B2GP-PLYP-D3(BJ)//ωB97X-D3(BJ) gives the gas-phase dissociative ionization e⁻ + InMe(NCO) → In(NCO) + CH3⁺ + 2 e⁻ (remark: not checked against measurements) a 0 K thermochemical threshold energy of 10.31 eV.
r2SCAN+rVV10 gives a ferroelectric Pca2_1 ZrO2(001) film sandwiched between Ag(111) electrodes under short-circuit conditions (single-domain slab with 8 cation planes, fcc silver strained to fit it, atomically abrupt interfaces, polarization measured from the cubic fluorite structure) (remark: not checked against measurements; the electrode is strained by up to 5.3%) an out-of-plane polarization at the film center normalized to the bulk value of 100 %.
DFT (LDA) gives wurtzite ZnO with Sr on 25% of the cation sites (stress-free, one quasi-random Zn36Sr12O48 cell, uniform polarization reversal through the layered hexagonal structure) (remark: the same calculation in r2SCAN+rVV10 missed its lab check; real films switch at far lower fields) an intrinsic coercive field for forward switching, from the steepest slope of the energy path of 21.1 MV/cm and a backward intrinsic coercive field (maximum-slope estimate from the switching path) of 20.5 MV/cm.
DFT-r2SCAN gives niobium incorporated on the silicon sublattice in 4H-carborundum (Si(k) site, total magnetization 0 μ_B (q = +1) and 1 μ_B (q = 0)) (remark: such energies were too low in their lab check) a photon energy of vertical emission on electron capture at charge +1, if radiative of 0.51 eV, a vertical electron photoionization energy of the defect in charge state 0 of 1.17 eV, an Eem for hole capture at q = 0 (vertical, if radiative) of 1.44 eV and an optical ionization energy (vertical) for hole detrapping from charge +1 of 2.10 eV.
PBE0-D3(BJ) predicts that gaseous SnMe3(hfac) (hfac: hexafluoroacetylacetonato) has a shortest Sn–C bond distance between the central atom and a ligand of 2.123 Å, a largest Sn-C separation between central Sn and a ligand C of 2.140 Å, a shortest Sn–O bond distance between the central atom and a ligand of 2.096 Å, a largest Sn-O separation between central Sn and a ligand O of 2.666 Å, an IAO partial charge of the central Sn atom of 1.39 e and a q_Bader(Sn), central atom of 1.83 e.
PBEsol ΔSCF on r2SCAN+rVV10 geometries gives a Ta atom (bonded to 5 N, and to O of the surface) of intact adsorbed Ta(NMe2)5 on (-111)-oriented monoclinic HfO2 after surface hydroxylation (2.3 × 10¹⁴ terminal and 2.3 × 10¹⁴ bridging OH groups/cm²) (adsorbed at an areal density of 0.76/nm²) (remark: not checked against measurements; at best metastable, as a reacted form is lower; less sure for a transition metal in a compound) a core-level Ta 4f7/2 binding-energy shift (relative to Ta bonded to 5 N in gaseous Ta(NMe2)5) of -0.27 eV.
PBEsol on r2SCAN geometries predicts that cobalt diffusing by the vacancy mechanism in dititanium nitride (Ti2N) (P42/mnm) (substitutional on the Ti site, paired with a Ti vacancy, chemical potentials limited by the elemental phases or spontaneous vacancy formation, competing compounds neglected) (remark: the same calculation in r2SCAN missed its lab check; diffusion in real samples may be far faster) has an Ea for diffusion, equilibrium cv, Ti-rich of 5.89 eV and an Ea for diffusion, equilibrium cv, N-rich of 3.68 eV.
HSE06 on r2SCAN geometries gives an O atom (neighbours Ga at 1.85 Å (which has 3 O), Zn at 2.02 Å (4 O), In at 2.03 Å (4 O); 3.4 Å from the defect) at an O vacancy (charge +1; the missing O was bonded to 2 In, 1 Ga and 1 Zn; nearest metals Ga at 1.8 Å, Zn at 2.3 Å, In at 2.4 Å, In at 3.1 Å and Ga at 3.7 Å) in underdense amorphous InGaZnO4 of density 5.24 g/cm³ (remark: a learned potential made the glass; this form is never the stable one in HSE06) a s contribution to the local spin moment in the PAW sphere of 0.008 electrons and a p spin population ρp inside the atom's PAW sphere of 0.037 electrons.
B2GP-PLYP-D3(BJ)//ωB97X-D3(BJ) gives the gas-phase ion-pair formation e⁻ + InMe(OEt) → In(OEt)⁺ + CH3⁻ + e⁻ (remark: not checked against measurements) a 0 K thermochemical threshold energy of 8.87 eV.
PBEsol on HSE06 geometries predicts that germanium incorporated on the silicon sublattice complexed with carbon incorporated on the oxygen sublattice in low quartz (silicon dioxide) (charge 0, spin 1, about C1 symmetry, nucleus: C with 1 Si at 1.79 Å and 1 Ge at 1.85 Å, part of the defect and with the most spin) has a ¹³C isotropic hyperfine parameter a_iso of 123 MHz, a dipolar part of the ¹³C hyperfine interaction, (A∥ − A_iso)/2 of -35.5 MHz and a net unpaired spin inside the atomic Voronoi polyhedron of 1.663 electrons.
LAK on r2SCAN geometries predicts that an O atom (bonded to 2 In, 1 Ga and 1 Zn at 1.82 to 2.29 Å) in amorphous In-Ga-Zn-O (In:Ga:Zn = 3:1:2) (defect-free, melt-quenched sample 6) (remark: such values missed their lab check; a learned potential made the glass) has a ¹⁷O C_Q of 3.33 MHz.
ωB97X-D3(BJ) gives gaseous TiCl4(NCMe)⁺ (doublet, cation of: (acetonitrile)tetrachlorotitanium) a widest Cl–Ti–N angle of 150 °.
r2SCAN+rVV10//rev-vdW-DF2 gives CH3CH(ads) → CH2CH(ads) + H(ads) on the Cu(111) surface (remark: not checked against measurements) a surface reaction energy ΔE, each adsorbate in its own cell of -0.01 eV.
r2SCAN+rVV10 predicts that a vacuum-separated ZrO2 (100) slab containing 6 cation planes and constructed from the non-centrosymmetric orthorhombic structure (space group Pca2_1) (polar axis along c, 1 HCl adsorbed on each surface per 26 Å² cell) (remark: not checked against measurements; sensitive to the arrangement of H; the k-mesh can miss a band edge) has an electron affinity (EA) based on the bulk conduction band edge, averaged over the top and bottom surfaces of 4.06 eV.
r2SCAN+rVV10 predicts that a free-standing (112) film of 6 cation layers cut from anatase (I41/amd) TiO2 (bare) (remark: not checked against measurements) has a mean Bader charge of the cations in cation layer 1, counted inward from the surface and averaged over the two faces of 2.25 e, a mean Bader charge of the cations in cation layer 2, counted inward from the surface and averaged over the two faces of 2.36 e and a mean Bader charge of the cations in cation layer 3, counted inward from the surface and averaged over the two faces of 2.35 e.
ωB97M-V/SMD//B3LYP-D4 predicts that the aqueous cleavage of the Si-Si bond of Si(SiH3)2(OH)-SiH3 (a cluster model of silicon) by HF with H3O⁺ (3 further explicit waters, etchant at 1 mol/L, its parts already together, an alternative to the lowest path found, direct path with no adduct) (remark: this method missed its lab check; a structure keeps a stray imaginary mode) has a maximum Gibbs energy rise from the reactants or any minimum to a later transition state at 25 °C of 123.0 kJ/mol.
r2SCAN + Landauer transport gives O interstitial at the asymmetric Σ27 (1 -4 1)/(-11 -4 5) grain boundary in bcc Mo (θ = 35.4°) (87 sites prescreened with a machine-learned potential, this one at rank 74 from the most stable, 0.79 solute atoms per square nanometre) (remark: this method missed its lab check on pure metals' clean boundaries) an added area-specific resistance vs. the undoped boundary of 0.058 fΩ m², a specific resistance of 1.00 fΩ m², a mean electron reflection probability for incidence from the (1 -4 1) grain of 55.3 %, a mean electron reflection probability for incidence from the (-11 -4 5) grain of 54.7 % and a Landauer conductance divided by cross-sectional area of 0.5486 ×10¹⁵ S/m².
RPBE//rev-vdW-DF2 predicts that CH3CH2CH3(ads) on IrSi(011) (b < a < c setting) with outermost Si layer (remark: the same calculation in rev-vdW-DF2 missed its lab check) has a ΔE_ads (negative for stable adsorption) of 0.20 eV and a reaction energy of formation from gaseous CH4 and gaseous H2 of 1.80 eV.
TASK on r2SCAN geometries predicts that 4H-SiC:Ga (P63mc, [Ga] = 1.0×10²¹ cm⁻³, 2.08% of C sites) (periodic neutral impurity centers of 3m symmetry, hexagonal site with a first shell of 4 Si, pristine r2SCAN lattice vectors, non-SOC calculation) (remark: not checked against measurements; another form is close in energy, and other methods may prefer it; the valence band edge is ill-defined) has a computed mean energy of the second-lowest minority-spin Ga p level in the gap (above the valence band edge) of 1.17 eV, a computed bottom of the second-lowest minority-spin Ga p level in the gap (above the valence band edge) of 1.08 eV, a computed top of the second-lowest minority-spin Ga p level in the gap (above the valence band edge) of 1.25 eV, a filling of the second-lowest minority-spin Ga p level in the gap of 51 % and a share on Ga of the second-lowest minority-spin Ga p level in the gap of 31 %.
DFT-PBEsol gives Mg migration by the interstitial mechanism in wurtzite GaN (P63mc) (path: the lowest for long-range travel, charge +2) (remark: a rival form or path lies close; not checked against measurements) a lowest principal value of the elastic dipole difference, saddle point minus orientation-averaged ground state (positive = expansive) of 1.2 eV, an intermediate principal value of the saddle-point elastic dipole tensor relative to the orientation-averaged ground state (positive = expansive) of 8.7 eV and a largest principal value of the saddle-point elastic dipole tensor relative to the orientationally averaged ground-state dipole tensor (positive for lattice expansion) of 8.7 eV.
scalar-relativistic r2SCAN predicts that an isolated pair of neutral Sn and Ba atoms (lowest electronic state found) has an E(HOMO) at a distance of 0.8 Å of -3.79 eV, an E(HOMO) at a distance of 0.9 Å of -2.75 eV, an E(HOMO) at a distance of 1 Å of -3.38 eV, an E(HOMO) at a distance of 1.1 Å of -3.67 eV, an E(HOMO) at a distance of 1.2 Å of -3.81 eV and an E(HOMO) at a distance of 1.3 Å of -3.84 eV.
PBE0-D3(BJ)/SMD//B3LYP-D4 predicts that the aqueous cleavage of the Si-O bond of Si(OH)-O at a corner of the prism Si6O9, on the edge between its two triangles, whose other corners bear H (a cluster model of SiO2) by F⁻ (3 further explicit waters, etchant at 1 mol/L, associative path) (remark: this method missed its lab check; the change with temperature is unreliable) has a log₁₀(k_TST/s⁻¹) per bond (80 °C, [etchant] = 1 M) of 1.7.
r2SCAN+rVV10 predicts that Ni interstitial inside the layer of free-standing monolayer 2H-WSe2 (remark: the same atoms are lower as another defect; such values missed their lab check) has a (0/−) thermodynamic transition level above the valence band edge of 1.82 eV, a (0/−) thermodynamic transition level below the conduction band edge of -0.12 eV and an ε(0/-1) − E_vac of -3.53 eV.
rev-vdW-DF2//r2SCAN+rVV10 gives the reaction BuCHCH2 → C6H11* + H* (by C-H scission; BuCHCH2 = 1-hexene) on bare W(110) (1.13 nm² cell) (remark: not checked against measurements) an adsorbed-product state energy with respect to the isolated reactants of -2.40 eV.